First-principles data

When LiNaTe4Zn3 (F-43m) ((2,2) superlattice) is calculated with LDA, the volumetric mass density is 5.128 g/cm³, the mean distance to the closest neighbouring atom is 2.635 Å, the lattice constant a is 12.40 Å, the mean Na–neighbor distance (4 nearest neighbors) is 2.773 Å and the mean Li–neighbor distance (4 nearest neighbors) is 2.597 Å.

When an atomically thin sheet of BiSbSe2Te is calculated with HSE06 (remark: doubtful), the electron affinity is 4.7 eV.